First-principles data

[GGA-PBEsol] YZn2In (Cmcm), on the lattice of YZn2Al: density of states within about 0.2 eV of the Fermi level = 0.315 states/eV per atom